DFT results

r2SCAN+rVV10 predicts that one Br atom on free-standing monolayer 1H-WS2 with one S vacancy in the upper face (at the transition state for passing through) (remark: bonds of the sheet break open) has a highest harmonic vibrational frequency of the guest (sheet fixed) of 321 cm^-1, a 2nd highest guest harmonic frequency in the rigid-sheet approximation of 215 cm^-1 and a harmonic wavenumber ν̃ of the 3rd highest guest mode (rigid sheet) of 138 cm^-1.

r2SCAN+rVV10 gives a pristine free-standing hexagonal SiO2 bilayer with one N atom on it (where the atom lands) (remark: within the noise) a highest harmonic vibrational frequency of the guest (sheet fixed) of 72 cm^-1, a 2nd highest guest harmonic frequency in the rigid-sheet approximation of 41 cm^-1 and a harmonic wavenumber of the guest with the sheet held still (3rd highest mode, negative if imaginary) of -45 cm-1.

r2SCAN+rVV10 gives one Ne atom on free-standing graphene with a ten-atom hole (two fused rings) whose 8 rim atoms each carry one H (at the TS for diffusion through the layer) a highest harmonic vibrational frequency of the guest (sheet fixed) of 117 cm^-1.

r2SCAN+rVV10 predicts that a single chlorine atom on a suspended graphene membrane with one six-membered ring removed and the 6 pore-rim atoms replaced by nitrogen (at the TS for diffusion through the layer) has a highest harmonic vibrational frequency of the guest (sheet fixed) of 164 cm^-1 and a 2nd highest guest harmonic frequency in the rigid-sheet approximation of 115 cm^-1.

r2SCAN+rVV10 predicts that a single Cl atom on freestanding 1L h-BN with one V_B defect (at the TS for diffusion through the layer) has a highest harmonic vibrational frequency of the guest (sheet fixed) of 438 cm^-1, a 2nd highest guest harmonic frequency in the rigid-sheet approximation of 347 cm^-1 and a harmonic wavenumber of the guest with the sheet held still (3rd highest mode, negative if imaginary) of -178 cm-1.

r2SCAN+rVV10 gives one Ar atom on free-standing monolayer h-BN with a triangular nine-atom hole (six B and three N) whose 9 rim atoms each carry one H (at the transition state for passing through) (remark: within the noise) a 2nd highest guest harmonic frequency in the rigid-sheet approximation of 94 cm^-1 and a real wavenumber along the path with the sheet held still of 44 cm-1.

r2SCAN+rVV10 gives a single argon atom on a pristine suspended single-layer 1H-MoSe2 membrane (at the TS for diffusion through the layer) a highest harmonic vibrational frequency of the guest (sheet fixed) of 430 cm^-1, a 2nd highest guest harmonic frequency in the rigid-sheet approximation of 428 cm^-1 and a real wavenumber along the path with the sheet held still of 234 cm-1.

r2SCAN+rVV10 predicts that one He atom on free-standing monolayer 1T-HfS2 with one S vacancy in the upper face (at the TS for diffusion through the layer) has a highest harmonic vibrational frequency of the guest (sheet fixed) of 700 cm^-1, a 2nd highest guest harmonic frequency in the rigid-sheet approximation of 694 cm^-1 and a frozen-sheet imaginary wave number ν̃‡ along the reaction coordinate of 423 cm^-1.

r2SCAN+rVV10 predicts that one H2O molecule on free-standing monolayer h-BN with a ten-atom hole (two fused rings) whose 8 rim atoms each carry one H (at the top of the barrier to passing through, sides of the relaxed defect inequivalent, one called upper) (remark: the molecule can also react with the sheet) has a 7th highest harmonic frequency from the guest-only partial Hessian of 140 cm^-1 and a 8th highest harmonic frequency from the guest-only partial Hessian of 112 cm^-1.

r2SCAN+rVV10 predicts that one H2S molecule on free-standing graphene with a six-atom hole (one ring) whose 6 rim atoms are replaced by O (at the transition state for passing through) has a highest harmonic vibrational frequency of the guest (sheet fixed) of 2869 cm^-1, a 2nd highest guest harmonic frequency in the rigid-sheet approximation of 2849 cm^-1, a harmonic wavenumber ν̃ of the 3rd highest guest mode (rigid sheet) of 1220 cm^-1, a 4th highest harmonic frequency from the guest-only partial Hessian of 369 cm^-1, a 5th highest harmonic frequency from the guest-only partial Hessian of 299 cm^-1 and a 6th highest harmonic frequency from the guest-only partial Hessian of 205 cm^-1.

r2SCAN+rVV10 gives one Ar atom on free-standing graphene with a ten-atom hole (two fused rings) whose 8 rim atoms each carry one H (at the TS for diffusion through the layer) (remark: within the noise) a 2nd highest guest harmonic frequency in the rigid-sheet approximation of 97 cm^-1 and a real wavenumber along the path with the sheet held still of 12 cm-1.

r2SCAN+rVV10 predicts that one He atom on free-standing monolayer h-BN with a triangular nine-atom hole (six B and three N) whose 9 rim atoms each carry one H (at the TS for diffusion through the layer) (remark: within the noise) has a 2nd highest guest harmonic frequency in the rigid-sheet approximation of 95 cm^-1.

r2SCAN+rVV10 predicts that one He atom on free-standing graphene with a Stone-Wales defect (at the TS for diffusion through the layer) has a highest harmonic vibrational frequency of the guest (sheet fixed) of 1604 cm^-1, a 2nd highest guest harmonic frequency in the rigid-sheet approximation of 1347 cm^-1 and a frozen-sheet imaginary wave number ν̃‡ along the reaction coordinate of 777 cm^-1.

r2SCAN+rVV10 predicts that a single NH3 molecule interacting with a perfect freestanding hexagonal SiO2 bilayer (at the TS for diffusion through the layer) (remark: within the noise) has a 11th highest harmonic frequency from the guest-only partial Hessian of 95 cm^-1.

r2SCAN+rVV10 predicts that a single xenon atom on a suspended graphene membrane with one six-membered ring removed and the 6 pore-rim atoms replaced by oxygen (at the TS for diffusion through the layer) has a highest harmonic vibrational frequency of the guest (sheet fixed) of 140 cm^-1 and a 2nd highest guest harmonic frequency in the rigid-sheet approximation of 139 cm^-1.

r2SCAN+rVV10 predicts that a single chlorine atom on a pristine suspended single-layer 1H-WS2 membrane (where the atom lands) has a highest harmonic vibrational frequency of the guest (sheet fixed) of 163 cm^-1.

r2SCAN+rVV10 predicts that a single S atom on freestanding pristine 1L h-BN (at the TS for diffusion through the layer) (remark: bonds of the sheet break open; within the noise) has a harmonic wavenumber ν̃ of the 3rd highest guest mode (rigid sheet) of 26 cm^-1.

r2SCAN+rVV10 predicts that a single argon atom on a pristine suspended single-layer 1H-WS2 membrane (at the TS for diffusion through the layer) has a highest harmonic vibrational frequency of the guest (sheet fixed) of 487 cm^-1, a 2nd highest guest harmonic frequency in the rigid-sheet approximation of 486 cm^-1 and a real wavenumber along the path with the sheet held still of 228 cm-1.

r2SCAN+rVV10 gives one N atom on free-standing pristine monolayer 1H-MoS2 (at the transition state for passing through) (remark: bonds of the sheet break open) a highest harmonic vibrational frequency of the guest (sheet fixed) of 809 cm^-1, a 2nd highest guest harmonic frequency in the rigid-sheet approximation of 568 cm^-1 and a harmonic wavenumber ν̃ of the 3rd highest guest mode (rigid sheet) of 402 cm^-1.

r2SCAN+rVV10 predicts that one Br atom on free-standing monolayer h-BN with a four-atom hole (one N and its three neighbours) whose 6 rim atoms are replaced by O (where the atom lands) (remark: within the noise) has a highest harmonic vibrational frequency of the guest (sheet fixed) of 62 cm^-1, a 2nd highest guest harmonic frequency in the rigid-sheet approximation of 20 cm^-1 and a harmonic wavenumber ν̃ of the 3rd highest guest mode (rigid sheet) of 7 cm^-1.

r2SCAN+rVV10 gives one S atom on free-standing graphene with a six-atom hole (one ring) whose 6 rim atoms are replaced by O (where it lands) a highest harmonic vibrational frequency of the guest (sheet fixed) of 401 cm^-1, a 2nd highest guest harmonic frequency in the rigid-sheet approximation of 229 cm^-1 and a harmonic wavenumber ν̃ of the 3rd highest guest mode (rigid sheet) of 211 cm^-1.

r2SCAN+rVV10 predicts that one Ne atom on free-standing monolayer h-BN with a four-atom hole (one N and its three neighbours) whose 6 rim atoms each carry one H (at the TS for diffusion through the layer) has a highest harmonic vibrational frequency of the guest (sheet fixed) of 280 cm^-1 and a 2nd highest guest harmonic frequency in the rigid-sheet approximation of 215 cm^-1.

r2SCAN+rVV10 gives one Ne atom on free-standing monolayer 1H-MoS2 with one Mo vacancy (at the TS for diffusion through the layer) a highest harmonic vibrational frequency of the guest (sheet fixed) of 339 cm^-1, a 2nd highest guest harmonic frequency in the rigid-sheet approximation of 291 cm^-1 and a frozen-sheet imaginary wave number ν̃‡ along the reaction coordinate of 150 cm^-1.

r2SCAN+rVV10 predicts that one Si atom on free-standing graphene with a single C vacancy (at the transition state for passing through) has a highest harmonic vibrational frequency of the guest (sheet fixed) of 810 cm^-1 and a 2nd highest guest harmonic frequency in the rigid-sheet approximation of 809 cm^-1.

r2SCAN+rVV10 gives one Se atom interacting with a free-standing 1H-WS2 monolayer containing one V_S on its top face (at the TS for diffusion through the layer) (remark: bonds of the sheet break open; the guest pulls one of the sheet's atoms from its place; within the noise) a harmonic wavenumber of the guest with the sheet held still (3rd highest mode, negative if imaginary) of -97 cm-1.